Crystal; System; Theory; d_min(H_molecule–Cu_surface) [angstrom]; Bader net charge of the adsorbate [e]
clean Cu(111) surface; "H2O adsorbed on a full inhibitor layer of 3-hexyne (bound by hexyne → C6H9* + ½ H2; 2.7 per nm²), surface cell area 1.48 nm²"; r2SCAN+rVV10; 2.56; -0.05